DFT results

## SrBiPO6 [P312]
revTPSS results
remark: doubtful
hole effective mass (harmonic mean over directions): 4.549 m_0

## trigonal BAl$_{2}$P$_{2}$As [#156]
PBEsol results
incompressibility: 94 GPa